DFT results

Q: What does r²SCAN + SOC give for orthorhombic CdHg2TeSe2 (Cmc2_1, #36) (remark: The undoped crystal's own electrons and holes change the coefficient by 10 μV/K or more up to 10¹⁹ per cm³ at 300 K, up to 10²⁰ at 600 K and up to 10²⁰ at 900 K, and the second set's often at heavier doping and lower temperature too. Those values, of which some even have their sign reversed, hang on the gap, and on giving electrons and holes the same relaxation time. r2SCAN usually makes a gap too narrow. HSE06 gives these bands a gap of 0.29 eV)?
A: The Seebeck coefficient S (undoped, DOS scattering, 300 K) is -51 μV K⁻¹, the Seebeck coefficient S (undoped, DOS scattering, 600 K) is -40 μV K⁻¹ and the Seebeck coefficient S (undoped, DOS scattering, 900 K) is -37 μV K⁻¹.